When a La atom occupying a Sr lattice site (La_Sr) (16-fold site) in Ag11Sr3 (space group C2/m, monoclinic) (1 of 6 replaced) is calculated with HSE, the energy of substitution is -0.21 eV.

We ran PBEsol+DMFT on Ga2Cu4MnTi (space group P4/mmm, tetragonal) and found that its max. long-lived d moment (PM state) is 3.432 Bohr magnetons and its maximum instantaneous local moment of a d shell is 3.584 Bohr magnetons.

When the Bi2ZnF8(010) surface (space group C2/m, monoclinic) (7.3 Å thin film) is calculated with r²SCAN, the E_vac − E_CBM is 3.05 eV.

We ran MACE-MPA-0 (machine-learned potential) on Hf6Nb6SnSi3 (space group R-3) and found that its volume per atom is 18.3 Å³/atom.

We ran r²SCAN on the (11-20) surface of RuIr3 (space group R-3m) (5.4 Å film) and found that its specific surface energy is 3.14 J/m2.

We ran r²SCAN+SOC on the Au4Y2Mg3(11-20) surface (space group P-3m1, trigonal) (9.5 Å thin film) (remark: doubtful) and found that its N(E) within ~0.2 eV of E_F is 0.550 states/eV per atom.

We ran optB88-vdW on the Ru3NbGe2(101) surface (space group P4/mmm, tetragonal) (8.6 Å thin film) and found that its work function is 4.61 eV.

When a Pd atom occupying a Rh lattice site (Pd_Rh) in AgRhMg5 (space group P4/mmm, tetragonal) (1 of 4 replaced) is calculated with r²SCAN, the energy of substitution is -0.25 eV.